Computed values

According to PBE0@PBE, Mo4Se5Te3 [P3m1] has a computed smallest direct gap of 1.982 eV.

According to PBE, TiPtSi4 [Amm2] (remark: doubtful: it includes the strain energy of another functional's geometry) has a formation energy of -0.20 eV/atom.

According to PW91, Ni2MnFe [P4/mmm] has a computed band gap of 0.00 eV.

At the PW91 level, CsTiBr3 [P63/mmc] (+1% biaxial strain in the (0001) plane) (remark: doubtful: the k-mesh, or the interpolation on it, may be too coarse) shows a magnetic moment of 0.28 μB/atom.

According to PET-OMAD-S (machine-learned potential), NbTaN2 [P-6m2] (-1.5% biaxial strain in the (0001) plane) has an energy relative to the unstrained cell of 9.261 meV/atom and a mean in-plane stress, positive in tension of -9.845 GPa.

At the PBEsol level, AuLaSSe [Amm2] (at 1 GPa) shows a lattice constant a of 3.925 Å, a lattice constant b of 3.888 Å, a lattice constant c of 11.67 Å, a density of 8.338 g/cm³, a mean distance to the nearest neighbour of 2.691 Å and a mean distance from the La site to its 8 nearest neighbours of 3.010 Å.

According to r2SCAN, Au2In6Sn [P-3m1] (P-3m1 order with 33% unlike pairs) has a volume of 25.9 Å³/atom.

According to PBEsol, Co2NiCu2 [R3m] (-1.5% biaxial strain in the (0001) plane) has a lattice constant a of 2.432 Å, a lattice constant c of 30.76 Å, a density of 9.604 g/cm³, a mean distance to the nearest neighbour of 2.419 Å, a shortest distance from Cu to its first shell of neighbours of 2.432 Å and a longest distance from Cu to its first shell of neighbours of 2.537 Å.